Simulation summary

ordered K<sub>0.5</sub>Na<sub>0.5</sub>CaClBr<sub>2</sub> in Amm2 by DFT-r2SCAN -> mean Na–neighbor distance (8 nearest neighbors) 3.230 Å